* Hf2RuAu (No. 123): r²SCAN ε2^inter(0.5 eV) 40, ε2^inter(0.75 eV) 24, ε2^inter(1 eV) 33, ε2^inter(1.25 eV) 30, ε2^inter(1.5 eV) 24, ε2^inter(2 eV) 13
* CaHgGa2Cl8 (No. 148): r2SCAN+rVV10 effective mass of electrons 2.90 m_e
* La2ZnScS5 (No. 36): r²SCAN shortest Zn–S distance 2.27 Å, shortest Sc–S distance 2.57 Å, shortest La–S distance 2.93 Å
* Hf3TiC4 (No. 221): r²SCAN ε1 at 633 nm 4.7, imaginary part of the dielectric function at 633 nm 15